First-principles data

gaseous Nb(iPr)Cl4, name: tetrachloro(isopropyl)niobium; ωB97X-D3(BJ); Nb partial atomic charge (Hirshfeld): 0.74 e; Hirshfeld (stockholder) charge of the propan-2-yl group: -0.04 e; minimum Hirshfeld charge on a single Cl atom: -0.20 e; maximum Hirshfeld atomic charge q_max(Cl): -0.15 e